Relaxed structures from a DFT study of Hf on Si's site near the interface of orthorhombic Hf0.5Zr0.5O2(100) on amorphous SiO2

They can include metastable forms and reference structures, such as a clean host or a free molecule. Learned potentials proposed many of the starting structures, and made any amorphous part.

A periodic cell (Hf26O174Si36Zr25), relaxed in r2SCAN:
261
Lattice="11.3069 0 0 0.0483 11.343 0 0 0 25.8547" pbc="T T T"
O 9.645 7.916 0.04
O 11.217 10.154 0.034
O 8.441 5.9 0.102
O 2.896 6.039 0.096
O 6.689 1.042 0.191
O 4.946 7.657 0.227
O 9.271 1.844 0.319
O 0.151 6.49 0.336
O 7.26 8.854 0.299
O 2.452 10.912 0.34
O 4.878 4.156 0.403
Zr 2.372 1.808 0.94
Zr 9.136 4.081 0.906
Hf 3.543 9.29 1.046
Hf 1.347 5.045 1.191
Zr 11.266 8.452 1.167
Zr 4.643 5.866 1.305
Zr 6.804 10.683 1.311
Hf 10.448 0.545 1.419
Hf 5.877 2.783 1.357
Hf 8.195 7.406 1.465
O 4.207 1.604 1.783
O 10.978 3.836 1.809
O 1.864 8.355 1.812
O 8.778 10.731 1.763
O 6.528 6.278 1.962
O 0.887 1.073 2.444
O 5.26 10.053 2.398
O 2.019 3.337 2.501
O 7.605 3.316 2.462
O 3.023 5.537 2.522
O 8.845 5.611 2.646
O 9.888 7.919 2.593
O 4.145 7.852 2.677
O 11.034 10.19 2.667
O 6.436 1.001 2.77
O 5.216 4.109 2.986
O 0.676 6.201 2.989
O 7.46 8.731 3.005
O 2.965 10.706 3.001
O 9.764 1.658 3.065
Zr 4.547 0.494 3.617
Zr 0.199 2.855 3.603
Zr 7.042 5.117 3.671
Zr 2.396 7.363 3.657
Zr 9.265 9.709 3.729
Hf 7.915 1.826 4.024
Hf 3.407 4.067 4.02
Hf 10.256 6.311 4.045
Hf 5.63 8.581 3.975
Hf 1.219 10.895 3.976
O 3.5 2.004 4.469
O 10.318 4.25 4.53
O 5.806 6.541 4.518
O 1.233 8.813 4.49
O 8.101 11.123 4.537
O 0.488 1.292 5.023
O 5.054 10.342 5.028
O 7.27 3.563 5.085
O 2.765 5.813 5.075
O 9.548 8.102 5.078
O 1.657 3.564 5.245
O 8.451 5.833 5.26
O 3.913 8.097 5.275
O 10.709 10.392 5.272
O 6.176 1.303 5.354
O 9.162 2.033 5.748
O 4.662 4.252 5.723
O 0.186 6.542 5.729
O 6.939 8.82 5.691
O 2.477 11.1 5.694
Zr 2.296 1.815 6.293
Zr 9.091 4.09 6.326
Zr 4.571 6.355 6.293
Zr 0.06 8.643 6.29
Zr 6.847 10.9 6.296
Hf 10.352 0.65 6.613
Hf 8.104 7.443 6.615
Hf 3.644 9.702 6.62
Hf 5.845 2.891 6.677
Hf 1.35 5.143 6.66
O 6.417 6.246 7.13
O 1.917 8.585 7.128
O 4.127 1.75 7.194
O 10.942 3.999 7.174
O 8.673 10.852 7.181
O 0.813 1.142 7.589
O 7.614 3.448 7.741
O 3.124 5.677 7.687
O 9.883 7.972 7.656
O 5.397 10.254 7.669
O 11.028 10.235 7.83
O 8.766 5.71 7.869
O 4.271 8.001 7.873
O 6.525 1.177 8.001
O 1.983 3.409 7.955
O 7.506 8.588 8.34
O 9.758 1.777 8.425
O 5.226 3.978 8.43
O 0.744 6.285 8.351
O 3.059 10.841 8.372
Zr 6.929 5.244 8.938
Zr 2.498 7.455 8.888
Zr 9.213 9.764 8.901
Zr 4.745 0.664 8.978
Zr 0.167 2.914 8.97
Hf 1.214 10.852 9.141
Hf 10.204 6.448 9.195
Hf 5.692 8.733 9.305
Hf 7.926 1.959 9.371
Hf 3.413 4.066 9.366
O 5.69 6.642 9.697
O 1.205 8.796 9.65
O 10.293 4.386 9.823
O 3.54 2.003 9.997
O 8.294 11.31 9.992
O 0.655 1.244 10.092
O 9.6 8.189 10.247
O 2.725 5.859 10.269
O 5.149 10.49 10.275
O 7.291 3.732 10.432
O 8.404 6.013 10.428
O 10.716 10.418 10.365
O 3.886 8.236 10.556
O 6.188 1.482 10.656
O 1.612 3.58 10.659
O 11.312 6.587 11.023
O 7.022 8.986 10.954
O 4.658 4.335 11.059
O 2.27 10.864 11.128
O 9.168 2.246 11.157
Zr 2.195 1.572 11.527
Zr 9.03 4.323 11.519
Zr 4.452 6.438 11.469
Zr 0.141 8.706 11.453
Hf 9.985 0.443 11.67
Zr 6.74 10.993 11.709
Hf 1.237 5.32 11.874
Hf 8.24 7.601 11.857
Hf 5.894 3.079 12.133
O 6.386 6.428 12.171
O 1.833 8.259 12.3
Hf 3.36 9.538 12.326
O 10.882 4.053 12.48
O 0.293 1.518 12.559
O 8.469 11.147 12.616
O 3.007 5.858 12.867
O 9.899 8.229 12.891
O 10.99 10.377 12.943
O 3.48 1.034 12.996
O 8.777 5.85 13.033
O 5.171 10.422 13.112
O 6.084 1.308 13.175
O 7.438 3.853 13.24
O 4.614 7.797 13.2
O 1.871 3.308 13.341
Si 0.258 2.904 13.369
O 7.291 8.343 13.546
O 4.529 3.493 13.587
Si 6.105 7.294 13.587
Si 4.796 0.532 13.819
O 0.792 5.91 13.795
Si 10.346 9.333 14.02
Si 7.793 5.191 14.171
O 2.7 9.915 14.182
Si 3.169 3.569 14.418
Si 2.266 6.187 14.357
O 6.475 6.075 14.633
O 10.807 2.641 14.718
O 0.304 8.767 14.834
O 9.197 9.65 15.11
O 2.885 4.948 15.208
O 2.523 7.51 15.23
Si 1.868 9.003 15.21
O 4.768 0.66 15.448
O 2.955 2.416 15.524
O 8.641 4.973 15.525
O 0.262 0.269 15.846
Si 10.996 1.758 16.056
Si 4.171 1.849 16.414
O 9.473 7.369 16.414
O 9.503 1.617 16.626
O 5.239 3.078 16.597
Si 9.205 8.966 16.591
Si 9.421 5.78 16.711
O 1.766 9.671 16.709
O 10.866 5.08 16.921
O 0.636 2.672 16.985
Si 0.477 10.576 17.117
O 7.791 9.19 17.388
O 10.431 9.691 17.378
O 7.627 3.052 17.64
O 3.671 1.454 17.916
Si 6.125 3.538 17.874
Si 0.017 3.853 17.891
Si 8.921 2.2 18.009
O 8.728 5.545 18.139
O 6.162 5.135 18.189
O 0.548 0.25 18.402
O 10.063 3.154 18.676
O 8.496 0.928 18.879
O 1.178 4.361 18.868
Si 7.181 8.917 18.881
Si 7.416 5.798 19.02
O 5.554 2.739 19.157
O 5.591 9.095 19.192
O 7.416 7.378 19.256
Si 4.219 1.864 19.407
O 1.561 6.946 19.429
O 1 9.505 19.555
O 7.936 9.904 19.909
Si 0.454 10.975 19.903
Si 1.363 5.449 20.03
Si 8.713 11.291 20.135
O 4.61 0.506 20.166
Si 1.749 8.306 20.297
O 3.298 8.704 20.417
O 10.245 10.935 20.413
O 3.287 2.687 20.47
O 7.507 5.08 20.458
Si 4.878 8.806 20.636
O 2.693 5.167 20.905
O 0.106 5.411 21.043
O 1.205 0.41 21.061
O 5.118 4.334 21.319
O 8.088 0.75 21.385
O 5.404 7.454 21.362
Si 3.575 3.954 21.481
Si 4.724 0.158 21.749
Si 6.646 4.591 21.734
O 1 8.197 21.722
O 5.227 9.96 21.727
O 7.343 3.224 22.223
Si 7.301 1.634 22.445
O 3.334 0.347 22.501
O 5.774 1.124 22.502
Si 1.754 0.618 22.565
Hf 0.209 6.635 22.564
O 6.58 5.729 22.893
Si 5.574 7.005 22.912
O 1.416 2.097 23.149
O 3.281 3.767 23.072
O 4.151 6.704 23.609
O 1.204 10.89 23.643
O 9.95 6.74 23.682
O 8.08 1.361 23.836
O 1.638 6.318 23.775
O 6.258 8.198 23.789
Si 2.45 2.893 24.165
Si 2.867 6.972 24.597
O 3.295 1.794 24.983
O 2.682 8.493 25.117
O 10.257 4.62 25.215
Si 9.955 6.296 25.244
Si 1.124 11.03 25.239
Si 7.892 1.875 25.323
Si 5.902 8.681 25.269
O 1.796 3.607 25.541
O 5.207 10.1 25.629
O 7.376 3.365 25.669
O 0.55 1.151 25.76

A periodic cell (Hf26O174Si36Zr25, charge +1, net moment 1 μB), relaxed in r2SCAN:
261
Lattice="11.3069 0 0 0.0483 11.343 0 0 0 25.8547" pbc="T T T"
O 9.649 7.917 0.042
O 11.237 10.121 0.04
O 8.545 5.821 0.106
O 2.887 6.051 0.105
O 6.684 1.07 0.177
O 4.947 7.665 0.232
O 0.11 6.388 0.316
O 7.262 8.844 0.305
O 2.46 10.922 0.333
O 9.261 1.862 0.359
O 4.843 4.154 0.408
Zr 2.357 1.804 0.923
Zr 9.069 4.056 1.09
Hf 3.55 9.302 1.053
Hf 1.404 5.045 1.235
Zr 11.285 8.438 1.19
Zr 4.65 5.878 1.3
Zr 6.804 10.707 1.288
Hf 10.445 0.531 1.413
Hf 5.848 2.783 1.355
Hf 8.188 7.4 1.471
O 10.968 3.856 1.732
O 4.192 1.595 1.771
O 1.872 8.335 1.808
O 8.771 10.72 1.76
O 6.558 6.223 1.914
O 0.88 1.064 2.438
O 5.289 10.056 2.403
O 2.003 3.345 2.491
O 7.614 3.312 2.463
O 3.055 5.537 2.544
O 9.892 7.893 2.587
O 8.837 5.596 2.666
O 4.156 7.859 2.675
O 11.034 10.165 2.658
O 6.43 1.015 2.759
O 9.764 1.677 3.048
O 5.228 4.084 2.993
O 0.685 6.2 2.975
O 7.475 8.667 3.01
O 2.971 10.684 2.988
Zr 4.549 0.49 3.618
Zr 0.205 2.837 3.61
Zr 7.019 5.12 3.711
Zr 2.418 7.365 3.679
Zr 9.266 9.689 3.736
Hf 7.914 1.805 4.04
Hf 3.418 4.061 4.041
Hf 5.634 8.593 3.986
Hf 1.225 10.884 3.976
Hf 10.271 6.305 4.062
O 3.5 1.999 4.461
O 10.326 4.24 4.505
O 5.798 6.541 4.499
O 1.234 8.806 4.483
O 8.096 11.106 4.522
O 0.489 1.294 5.01
O 5.051 10.345 5.032
O 7.274 3.553 5.079
O 2.768 5.811 5.083
O 9.554 8.094 5.078
O 1.663 3.558 5.242
O 8.46 5.824 5.264
O 3.917 8.096 5.271
O 10.714 10.389 5.263
O 6.186 1.295 5.353
O 9.165 2.023 5.739
O 4.674 4.252 5.717
O 0.194 6.535 5.723
O 6.942 8.815 5.686
O 2.475 11.095 5.681
Zr 2.297 1.809 6.301
Zr 9.092 4.081 6.338
Zr 4.567 6.358 6.314
Zr 0.062 8.642 6.301
Zr 6.846 10.892 6.311
Hf 10.351 0.644 6.623
Hf 8.107 7.438 6.626
Hf 3.642 9.703 6.63
Hf 5.845 2.882 6.689
Hf 1.354 5.136 6.672
O 6.419 6.238 7.119
O 1.919 8.579 7.123
O 4.129 1.743 7.188
O 10.943 3.993 7.163
O 8.676 10.844 7.172
O 0.816 1.135 7.584
O 7.618 3.441 7.735
O 3.131 5.671 7.69
O 9.889 7.964 7.654
O 5.399 10.247 7.672
O 11.028 10.231 7.829
O 8.765 5.704 7.87
O 4.271 7.996 7.867
O 6.525 1.171 7.999
O 1.983 3.405 7.954
O 0.746 6.278 8.347
O 7.506 8.582 8.332
O 9.759 1.774 8.415
O 5.227 3.967 8.427
O 3.058 10.839 8.366
Zr 6.93 5.236 8.947
Zr 2.501 7.451 8.899
Zr 9.211 9.758 8.911
Zr 4.748 0.659 8.99
Zr 0.169 2.909 8.977
Hf 10.207 6.44 9.202
Hf 1.216 10.846 9.15
Hf 5.694 8.726 9.314
Hf 7.929 1.951 9.38
Hf 3.414 4.057 9.38
O 1.203 8.79 9.645
O 5.691 6.634 9.69
O 10.293 4.38 9.819
O 3.538 1.995 9.996
O 8.293 11.304 9.982
O 0.652 1.24 10.091
O 9.601 8.183 10.244
O 2.724 5.853 10.27
O 5.145 10.484 10.278
O 7.293 3.725 10.429
O 8.405 6.006 10.428
O 10.716 10.412 10.365
O 3.888 8.228 10.547
O 6.188 1.474 10.656
O 1.615 3.573 10.66
O 7.028 8.982 10.943
O 11.312 6.58 11.023
O 4.662 4.331 11.058
O 2.266 10.858 11.124
O 9.172 2.239 11.152
Zr 2.194 1.566 11.537
Zr 9.029 4.318 11.525
Zr 4.448 6.433 11.474
Zr 0.143 8.7 11.459
Hf 9.992 0.438 11.676
Zr 6.739 10.986 11.718
Hf 1.237 5.316 11.883
Hf 8.241 7.596 11.862
Hf 5.892 3.073 12.146
O 6.383 6.432 12.167
O 1.839 8.249 12.29
Hf 3.361 9.536 12.336
O 10.882 4.048 12.478
O 0.295 1.515 12.561
O 8.47 11.142 12.611
O 3.01 5.852 12.872
O 9.9 8.227 12.89
O 10.994 10.37 12.941
O 3.482 1.019 12.995
O 8.775 5.847 13.032
O 5.176 10.415 13.117
O 6.084 1.302 13.178
O 7.436 3.854 13.24
O 4.611 7.8 13.194
O 1.867 3.302 13.349
Si 0.252 2.9 13.375
O 7.288 8.347 13.538
O 4.521 3.483 13.586
Si 6.103 7.298 13.585
Si 4.798 0.524 13.827
O 0.795 5.907 13.798
Si 10.347 9.33 14.023
Si 7.79 5.193 14.175
O 2.696 9.909 14.18
Si 3.165 3.561 14.428
Si 2.269 6.181 14.365
O 6.471 6.079 14.628
O 10.782 2.634 14.712
O 0.306 8.758 14.831
O 9.197 9.656 15.105
O 2.885 4.941 15.215
O 2.526 7.507 15.232
Si 1.867 8.999 15.215
O 4.77 0.653 15.453
O 2.955 2.405 15.529
O 8.637 4.98 15.527
O 0.259 0.274 15.839
Si 10.983 1.758 16.057
Si 4.174 1.843 16.421
O 9.466 7.38 16.408
O 9.497 1.61 16.64
O 5.237 3.076 16.593
Si 9.203 8.977 16.591
Si 9.418 5.793 16.712
O 1.764 9.675 16.707
O 10.863 5.096 16.917
O 0.627 2.684 16.97
Si 0.477 10.584 17.112
O 7.792 9.206 17.389
O 10.43 9.703 17.375
O 7.625 3.068 17.638
O 3.681 1.447 17.924
Si 6.121 3.552 17.867
Si 11.321 3.864 17.88
Si 8.915 2.213 18.015
O 8.726 5.562 18.141
O 6.157 5.152 18.171
O 0.554 0.265 18.392
O 10.062 3.168 18.672
O 8.478 0.956 18.902
O 1.179 4.373 18.855
Si 7.189 8.935 18.885
Si 7.406 5.813 19.01
O 5.545 2.769 19.157
O 5.603 9.135 19.203
O 7.401 7.391 19.256
Si 4.222 1.878 19.413
O 1.569 6.965 19.409
O 0.976 9.511 19.535
O 7.964 9.907 19.913
Si 0.457 10.99 19.891
Si 1.375 5.467 20.005
Si 8.717 11.306 20.144
O 4.633 0.538 20.193
Si 1.757 8.329 20.268
O 7.487 5.091 20.448
O 3.299 8.745 20.388
O 10.256 10.978 20.419
O 3.272 2.697 20.464
Si 4.877 8.837 20.634
O 2.705 5.192 20.882
O 0.124 5.434 21.033
O 1.235 0.395 21.051
O 5.107 4.326 21.343
O 8.089 0.742 21.41
O 5.38 7.473 21.362
Si 3.559 3.965 21.471
Si 6.639 4.598 21.728
O 1.027 8.22 21.708
O 5.216 9.975 21.745
Si 4.734 0.18 21.772
O 7.349 3.238 22.219
O 3.343 0.384 22.526
O 5.788 1.131 22.543
Si 7.312 1.649 22.455
Hf 0.218 6.67 22.532
Si 1.757 0.616 22.559
O 6.573 5.741 22.886
Si 5.563 7.013 22.904
O 1.384 2.086 23.149
O 3.225 3.793 23.058
O 4.145 6.711 23.62
O 1.212 10.878 23.637
O 9.954 6.737 23.675
O 8.11 1.41 23.847
O 1.617 6.346 23.782
O 6.257 8.199 23.79
Si 2.403 2.915 24.147
Si 2.859 6.983 24.596
O 3.27 1.842 24.983
O 10.189 4.554 25.062
O 2.677 8.501 25.131
Si 9.981 6.354 25.24
Si 1.128 11.01 25.23
Si 7.901 1.911 25.332
Si 5.904 8.683 25.267
O 1.724 3.631 25.517
O 5.216 10.106 25.633
O 7.389 3.399 25.702
O 0.534 1.128 25.753

A periodic cell (Hf26O174Si36Zr25, charge +2), relaxed in r2SCAN:
261
Lattice="11.3069 0 0 0.0483 11.343 0 0 0 25.8547" pbc="T T T"
O 9.652 7.909 0.042
O 11.236 10.141 0.041
O 8.521 5.829 0.094
O 2.885 6.036 0.09
O 6.689 1.065 0.175
O 4.935 7.672 0.241
O 0.147 6.459 0.336
O 7.258 8.845 0.312
O 2.476 10.942 0.314
O 9.266 1.865 0.355
O 4.847 4.156 0.41
Zr 2.345 1.801 0.959
Zr 9.093 4.056 1.051
Hf 3.562 9.319 1.083
Hf 1.379 5.065 1.243
Zr 11.293 8.46 1.187
Zr 4.649 5.878 1.298
Zr 6.808 10.708 1.286
Hf 10.443 0.537 1.415
Hf 5.86 2.781 1.352
Hf 8.198 7.402 1.469
O 4.194 1.585 1.76
O 10.979 3.854 1.778
O 1.876 8.348 1.821
O 8.774 10.72 1.76
O 6.559 6.227 1.912
O 0.885 1.067 2.44
O 5.295 10.052 2.408
O 2.019 3.338 2.485
O 7.614 3.311 2.465
O 3.046 5.54 2.535
O 9.902 7.901 2.587
O 8.847 5.598 2.655
O 4.157 7.858 2.686
O 11.037 10.177 2.663
O 6.429 1.016 2.759
O 5.227 4.089 2.988
O 0.688 6.195 2.985
O 7.482 8.658 3.02
O 2.974 10.685 2.973
O 9.768 1.671 3.056
Zr 4.559 0.489 3.621
Zr 0.205 2.842 3.621
Zr 7.031 5.114 3.698
Zr 2.418 7.363 3.686
Zr 9.271 9.692 3.737
Hf 7.917 1.809 4.037
Hf 3.424 4.06 4.034
Hf 5.639 8.583 3.991
Hf 1.229 10.882 3.98
Hf 10.268 6.308 4.061
O 3.503 1.997 4.458
O 10.326 4.242 4.517
O 5.803 6.534 4.5
O 1.24 8.81 4.49
O 8.093 11.105 4.522
O 0.493 1.288 5.015
O 5.053 10.341 5.035
O 7.275 3.554 5.081
O 2.772 5.806 5.08
O 9.556 8.094 5.081
O 1.664 3.555 5.239
O 8.461 5.825 5.262
O 3.921 8.091 5.28
O 10.716 10.388 5.266
O 6.182 1.294 5.351
O 9.166 2.022 5.741
O 4.672 4.246 5.718
O 0.198 6.538 5.723
O 6.944 8.813 5.696
O 2.485 11.094 5.68
Zr 2.302 1.808 6.301
Zr 9.092 4.08 6.337
Zr 4.572 6.349 6.311
Zr 0.062 8.64 6.3
Zr 6.848 10.895 6.309
Hf 10.354 0.643 6.621
Hf 8.111 7.433 6.626
Hf 3.646 9.7 6.633
Hf 5.847 2.88 6.687
Hf 1.354 5.133 6.666
O 6.422 6.239 7.122
O 1.919 8.582 7.13
O 4.132 1.741 7.194
O 10.944 3.992 7.166
O 8.677 10.842 7.174
O 0.82 1.133 7.586
O 7.618 3.439 7.739
O 3.129 5.67 7.687
O 9.888 7.964 7.658
O 5.403 10.245 7.683
O 11.03 10.228 7.831
O 8.768 5.702 7.871
O 4.272 7.994 7.875
O 6.526 1.169 8.001
O 1.985 3.404 7.953
O 0.747 6.279 8.345
O 7.506 8.583 8.346
O 9.76 1.77 8.419
O 5.229 3.973 8.425
O 3.062 10.838 8.366
Zr 6.931 5.233 8.945
Zr 2.498 7.444 8.892
Zr 9.214 9.761 8.906
Zr 4.75 0.655 8.993
Zr 0.169 2.909 8.975
Hf 1.219 10.852 9.146
Hf 10.211 6.437 9.201
Hf 5.69 8.726 9.311
Hf 7.929 1.949 9.377
Hf 3.418 4.053 9.372
O 5.693 6.639 9.692
O 1.209 8.79 9.657
O 10.301 4.382 9.826
O 3.543 1.996 9.998
O 8.291 11.299 9.988
O 0.65 1.241 10.093
O 9.605 8.181 10.247
O 2.727 5.848 10.267
O 5.128 10.476 10.305
O 7.295 3.722 10.43
O 8.41 6.002 10.428
O 10.718 10.412 10.365
O 3.882 8.227 10.553
O 6.191 1.469 10.658
O 1.619 3.57 10.659
O 11.327 6.588 11.024
O 7.026 8.978 10.957
O 4.666 4.332 11.057
O 2.271 10.866 11.107
O 9.172 2.238 11.154
Zr 2.195 1.57 11.535
Zr 9.029 4.313 11.528
Zr 4.453 6.425 11.471
Zr 0.131 8.709 11.456
Hf 9.998 0.443 11.674
Zr 6.747 10.993 11.726
Hf 8.249 7.583 11.849
Hf 1.24 5.305 11.871
Hf 5.892 3.071 12.146
O 6.388 6.432 12.167
O 1.864 8.27 12.28
Hf 3.403 9.563 12.284
O 10.886 4.05 12.479
O 0.298 1.51 12.562
O 8.479 11.145 12.618
O 3.006 5.855 12.867
O 9.894 8.222 12.889
O 10.991 10.358 12.939
O 3.483 0.994 12.989
O 8.776 5.847 13.033
O 5.186 10.409 13.133
O 6.085 1.299 13.179
O 7.431 3.858 13.242
O 4.614 7.802 13.185
Si 0.247 2.895 13.376
O 1.862 3.3 13.35
O 7.282 8.363 13.528
O 4.512 3.472 13.579
Si 6.101 7.298 13.581
Si 4.802 0.522 13.834
O 0.795 5.927 13.79
Si 10.337 9.323 14.026
O 2.667 9.889 14.131
Si 7.794 5.193 14.18
Si 3.161 3.551 14.431
Si 2.274 6.181 14.363
O 6.482 6.094 14.631
O 10.761 2.632 14.702
O 0.301 8.746 14.824
O 9.189 9.646 15.107
O 2.881 4.937 15.209
O 2.532 7.507 15.227
Si 1.86 8.991 15.202
O 4.761 0.645 15.456
O 2.949 2.396 15.529
O 8.634 4.978 15.532
O 0.249 0.276 15.824
Si 10.967 1.758 16.05
Si 4.165 1.835 16.428
O 9.46 7.378 16.414
O 9.483 1.604 16.634
O 5.228 3.068 16.595
Si 9.201 8.975 16.6
Si 9.41 5.791 16.722
O 1.774 9.691 16.68
O 10.856 5.095 16.921
O 0.615 2.683 16.956
Si 0.48 10.592 17.1
O 7.796 9.212 17.401
O 10.441 9.701 17.364
O 7.614 3.058 17.644
O 3.669 1.435 17.927
Si 6.111 3.544 17.871
Si 11.312 3.857 17.878
Si 8.905 2.202 18.014
O 8.715 5.559 18.148
O 6.145 5.144 18.17
O 0.565 0.271 18.379
O 10.055 3.157 18.668
O 1.173 4.362 18.849
O 8.476 0.939 18.895
Si 7.191 8.938 18.897
Si 7.39 5.809 19.011
O 5.528 2.763 19.16
O 5.609 9.159 19.221
O 7.382 7.387 19.251
Si 4.205 1.874 19.415
O 1.537 6.965 19.381
O 0.981 9.513 19.51
O 7.988 9.891 19.927
Si 0.469 10.992 19.877
Si 1.383 5.466 19.987
Si 8.728 11.301 20.144
O 4.608 0.541 20.21
Si 1.748 8.322 20.243
O 3.294 8.719 20.375
O 10.274 10.993 20.416
O 3.247 2.702 20.454
O 7.469 5.089 20.451
Si 4.867 8.839 20.639
O 2.744 5.22 20.824
O 1.268 0.373 21.04
O 0.157 5.413 21.046
O 8.099 0.74 21.407
Si 3.546 3.976 21.446
O 5.105 4.29 21.374
O 5.384 7.479 21.365
Si 6.637 4.588 21.738
O 1.004 8.22 21.68
Si 4.728 0.188 21.788
O 5.174 9.974 21.765
O 7.362 3.235 22.225
O 5.802 1.124 22.548
Si 7.324 1.645 22.453
Hf 0.208 6.673 22.522
O 3.35 0.429 22.567
Si 1.755 0.606 22.555
O 6.565 5.738 22.891
Si 5.567 7.017 22.904
O 3.147 3.827 23.023
O 1.348 2.066 23.153
O 4.142 6.725 23.619
O 1.215 10.867 23.635
O 9.954 6.712 23.693
O 8.121 1.401 23.846
O 1.61 6.362 23.768
O 6.257 8.198 23.798
Si 2.349 2.941 24.113
Si 2.854 6.981 24.589
O 3.272 1.935 24.99
O 10.254 4.591 25.184
O 2.657 8.492 25.153
Si 1.13 11.021 25.226
Si 7.904 1.908 25.326
Si 10.005 6.324 25.26
Si 5.899 8.682 25.273
O 1.677 3.643 25.493
O 5.209 10.106 25.64
O 7.385 3.391 25.702
O 0.546 1.14 25.755
